When CdSe (phase not stated) is measured, the ionisation energy is 6.62 eV (single crystal, (110) face, 1x1 surface). Calculations on zinc-blende cadmium(II) selenide(110) surface [F$\bar{4}$3m] (8.6 Å slab) with PBEsol+D3(BJ) yield an E$_{vac}$ − E$_{VBM}$ of 5.7 eV.
With r²SCANh, we obtain for In3AlGa2N6 [P31m] (remark: doubtful: it includes the strain energy of another functional's geometry) a ΔE$_{mix}$ vs. P3m1 InGaN$_2$ and P3m1 InAlN$_2$ of -1.446 meV/atom.